DFT results

Compound; System; Functional; Remark; Result
asymmetric Σ3 (55-4)/(-1-18) tilt boundary about [1-10] in face-centred cubic copper; -; r²SCAN; not checked against measurements; W_sep 2.85 J m-2
Σ5 (001) twist grain boundary in bcc W; -; r²SCAN; not checked against measurements; W_sep 5.60 J m-2
junction of two fcc Rh(111) electrodes with 7.1 H atoms per nm² between them; from bottom to top, no twist between close-packed directions, aligned leads; r²SCAN; "this method missed its lab check; an idealized interface; it has moments that may be an artifact"; W_sep,min 3.52 J m-2
the Σ57 (871)[-111] symmetric tilt grain boundary in bcc Mo; -; RPBE; not checked against measurements; W_sep 4.07 J m-2